Compound & Space group & Case & Functional & Remark & Result \\
\hline
gas-phase reaction Al(acac)Cl2 → Al(CH3)Cl2 + CH3C(O)CHCO & - & acac: acetylacetonate & ωB97M-V//PBE0-D3(BJ) & not checked against measurements & heat of reaction, ΔH, at 298 K 359.1 kJ/mol \\
TS2 of the aqueous AlF$_2$(H$_2$O)-OAl(OH)$_2$(H$_2$O) + HF + H$_3$O⁺ reaction (Al–O cleavage, cluster model of Al$_2$O$_3$) & - & 3 further explicit waters, etchant at 1 mol/L, its parts already together, a path on which the metal first binds the new group; at this point: Al-O breaks & ωB97M-V/SMD//B3LYP-D4 & - & WBI of the Al–O bond to the leaving group 0.11; q$_{IAO}$(central Al) 1.62 e; net atomic charge of the leaving O from IAO population analysis -0.94 e \\
hydrogenated amorphous silicon carbonitride (SiCN:H) with 39% H (modelled as Si36N22C28H54) & - & reaction Si-H + HCl → Si-Cl + H2 of one molecule with one Si-H bond, mean over 3 typical bonds & r²SCAN+rVV10 & this method missed its lab check on reaction energies; the glass is a bond-switching model & reaction energy (relative to the gas-phase molecule and pristine glass, by-product in the gas phase, negative if exothermic) -0.99 eV \\
Cs$_4$Au$_7$Sn$_2$ & #166 & r2SCAN lattice parameters and atomic positions & HSE06 hybrid DFT & - & ⟨v$_F$⟩ 6.08 ×10⁵ m/s \\
CH$_2$NCH$_2$* → CH$_2$N* + CH$_2$* on Hf/N-terminated HfN(100) & - & - & harmonic transition-state theory on r²SCAN+rVV10//rev-vdW-DF2 & the same calculation in rev-vdW-DF2 missed its lab check on barriers; the program warned about an electronic state & log10 of the forward rate constant in s⁻¹ at 200 °C 5.0; log10 of the forward rate constant in s⁻¹ at 300 °C 6.4; log10 of the forward rate constant in s⁻¹ at 400 °C 7.4; log10 k$_b$ (s⁻¹ per site, unit coverages) at 300 °C 4.9 \\
adsorbate-free Ru(0001) & - & Cl atom (in Cl3Hf; bonded to Hf, and to Ru of the surface; one of 2 alike) of the adsorbed product of the step HfCl4 → HfCl3* + Cl*, adsorbed at an areal density of 0.99/nm² & r²SCAN ΔSCF on r²SCAN+rVV10 geometries & not checked against measurements; the product may have lower forms & chemical shift of the chlorine 2p3/2 binding energy relative to chlorine bonded to hafnium in HfCl$_4$ vapour, corrected by adding the work function of the adsorbate-free surface -1.94 eV; Cl 2p3/2 initial-state shift vs. Hf-bound Cl in HfCl$_4$(g), adsorbate-free surface work function added 0.74 eV; final-state effect on the Cl 2p3/2 core-electron binding energy shift from Cl bonded to Hf in gaseous HfCl$_4$, with energy scales aligned by adding the adsorbate-free surface's work function -2.68 eV \\
Y2Pd2In & P4/mbm & r2SCAN structure & r2SCAN meta-GGA & - & G/A (ballistic) across (001) 0.420 ×10¹⁵ S/m²; G/A (ballistic) across (100) 0.334 ×10¹⁵ S/m²; G/A (ballistic) across (110) 0.337 ×10¹⁵ S/m²; G/A (ballistic) across (101) 0.434 ×10¹⁵ S/m²; G/A (ballistic) across (111) 0.436 ×10¹⁵ S/m² \\
IGZO & #10 & F interstitial defect, ordered-cation model, N↑ − N↓ equivalent to 1 μB at q = 0 and 0 μB at q = -1 & HISS & one vibration describes it poorly; such barriers missed their lab check, and real ones can be far lower & classical electron capture barrier at charge 0 from the configuration coordinate diagram 0.04 eV \\
nitrogen substituting for oxygen in amorphous indium gallium oxide with In:Ga = 1:2 & - & O site originally coordinated by two Ga (1.84, 1.88 Å) and one In (2.17 Å), Fermi level at the CBM, referenced to ½N$_2$ and ½O$_2$ & HISS & a learned potential made the glass; not checked against measurements, and a related check on crystals missed; one site in one model & E$_f$ (q = -1) 3.64 eV \\
gaseous FeH & - & name: iron monohydride & ωB97M-V//ωB97X-D3(BJ) & - & contribution of iron 4s atomic orbitals to the molecular orbital that loses an electron on vertical ionization 55 %; contribution of iron 3d atomic orbitals to the molecular orbital that loses an electron on vertical ionization 44 %; rms radius of the hole orbital for vertical ionization 1.5 Å \\
gaseous TeCl(OEt)⁻ & - & doublet, anion of: chloro(ethoxo)tellurium & ωB97X-D3(BJ) & - & Te–Cl distance 2.679 Å; Te–O distance 2.067 Å; Cl–Te–O valence angle 175 ° \\
Al$_2$O$_3$ film on the GaN(0001) substrate & - & model's 16 Al atoms bonded to four O in the amorphous Al2O3 in a stack & PBEsol on HSE06 geometries & atoms' shifts narrowly missed their lab check; one small model of the interface; the glass has partly ordered; the frozen core made Al's shifts 12% off in test molecules & average Al 2p binding-energy shift in the initial-state approximation, referenced to the mean of the aluminum atoms inside the amorphous Al$_2$O$_3$ -0.15 eV; min ΔE$_B$(Al 2p, initial state) relative to the amorphous Al$_2$O$_3$ interior mean -0.64 eV; max. initial-state Al 2p BE shift (vs. mean BE inside the a-Al$_2$O$_3$) 0.33 eV \\
amorphous In-Zn oxide (In:Zn = 1:1) & - & O atom (bonded to 2 In and 1 Zn; to 3 In and 1 Zn without the defect; 3.74 Å from the defect) at interstitial H (charge -1; as a hydroxyl; nearest metals Zn at 2.3 Å, In at 2.5 Å, In at 2.6 Å, In at 2.8 Å and In at 2.8 Å) & r2SCAN meta-GGA & such values missed their lab check; a learned potential made the glass; metals trap two of the electrons, and in HSE06 such forms are almost never as stable as charge +1; includes a lasting rearrangement of the glass & ¹⁷O quadrupolar coupling constant C_Q 1.79 MHz; quadrupolar asymmetry 0.35 \\
amorphous HfO2 with 6.7 OH per nm² & - & reaction [C4H9S]* + Hf(NMe2)4 → NMe2* + [C4H9S]Hf(NMe2)3 (Hf(NMe2)4 = tetrakis(dimethylamido)hafnium) at a full inhibitor layer of butanethiol (bound by BuSH + OH* → C4H9S* + H2O; 3.3 per nm²), 1.19 nm² cell & rev-vdW-DF2//r²SCAN+rVV10 & not checked against measurements; from a constrained structure, not a true saddle; one patch of a glass that a learned potential made & E$_{TS}$ − E(separated reactants) 0.31 eV; activation barrier from the adsorbed state 1.08 eV \\
adlayer of MoCp on Mo/Si-terminated tetragonal MoSi2(110) & - & lateral cell area: 1.61 nm² & rev-vdW-DF2 & at best metastable in rev-vdW-DF2; a forced packing, past saturation & work function Φ at 5.6 nm⁻² 3.82 eV; average QTAIM (Bader) charge per adsorbate at 5.6 nm⁻² -0.02 e \\
the reaction Mo(PhMe)* + O* → Mo* + cyclo[C(CH3)(O)CHCHCHCHCH]* on Mo(110) & - & - & r²SCAN+rVV10//rev-vdW-DF2 & this method puts whole depositions too far uphill & ΔE of reaction with adsorbates at infinite separation 1.86 eV \\
Al$_2$O$_3$ glass & - & one H2O molecule, lowest-energy solute site in one amorphous cell, centred 1.75 Å from the nearest atom of the solute-free host, minimum solute–host separation r(H–O) = 1.36 Å & r²SCAN on r²SCAN+rVV10 geometries & not checked against measurements; a learned potential made the glass; bonds of the glass change; for the intact gas, which may also react with the glass & solution energy (relative to the free gas, negative if bound) 0.16 eV \\
gas-phase reaction TeMe2 + H2O → TeMe(OH) + CH4 & - & - & ωB97M(2)//PBE0-D3(BJ) & not checked against measurements; the barrier from the reactants' complex may be much higher & enthalpy of activation at 298 K (one step, relative to separated reactants) 258.8 kJ/mol \\
clean copper (111) surface & - & reaction RuO4 → RuO3* + O* at a full inhibitor layer of pyrrole (bound by pyrrole → C4H4N* + ½ H2; 4.0 per nm²), less one molecule per cell,, 1.48 nm² supercell, gas pressure 10 Pa & transition-state theory on r²SCAN+rVV10 & not checked against measurements; with estimated vibrations & k$_B$ T² d ln k/dT for the reaction from the adsorbed state at 250 °C 1.07 eV; log10 of the frequency factor for reaction of the adsorbed molecule in s⁻¹ at 250 °C 13.2; log10 of the rate constant from the adsorbed state in s⁻¹ at 250 °C 2.9; log10(forward TOF / s⁻¹) at 250 °C, without the back reaction 2.9 \\
V_Si near the interface of a pseudomorphic Si$_{0.75}$Ge$_{0.25}$ epilayer on Si(001) & - & 4.8 Å into the Si$_{0.75}$Ge$_{0.25}$ from interface 1, site bonded to 4 Si & HISS & one site in one model; one charge is only metastable; the defect moves or rebonds away from this site; the same calculation in HSE06 missed its lab check & (+2/+1) charge transition level above the VBM of Si$_{0.75}$Ge$_{0.25}$ -0.09 eV \\
surface-bound SiClOH on silicon-terminated Mo$_5$Si$_3$(110) & - & - & rev-vdW-DF2 & - & shortest Si–Mo bond length between adsorbate and surface 2.51 Å; O–H bond length in the adsorbate 0.97 Å; O–Si bond length in the adsorbate 1.66 Å; Si–Cl bond length in the adsorbate 2.11 Å \\
amorphous SiO$_2$ with 4.1 OH/nm² & - & BCl3 adsorbed, slab cell with a surface area of 1.45 nm² & ωB97M-V//r²SCAN+rVV10 & not checked against measurements; one patch of a glass that a learned potential made; the slab has a lower form & E$_{ads}$ of the molecule (negative = bound) -0.80 eV \\
Si$_{28}$B$_{24}$N$_{54}$C$_8$H$_{10}$ model of amorphous SiBCN with 8 at.% hydrogen & - & reaction B-N + NH3 → B-NH2 + H-N of one molecule with one B-N bond, lowest-lying among such bonds considered & r²SCAN+rVV10 & this method missed its lab check on reaction energies; the glass is a bond-switching model; this glass's gap and easiest reactions may be those of defects & reaction energy relative to the gas-phase molecule and the pristine glass (negative = exothermic) -2.26 eV \\
(Sr, Hf)-codoped w-AlN with Sr on 25% and Hf on 25% of cation sites & - & stress-free, Al$_{24}$Sr$_{12}$Hf$_{12}$N$_{48}$ SQS supercell, one configuration & r2SCAN meta-GGA & the same calculation in r2SCAN+rVV10 missed its lab check & ε$_∞$ perpendicular to c 5.38; ε∞ (E ∥ c) 5.48 \\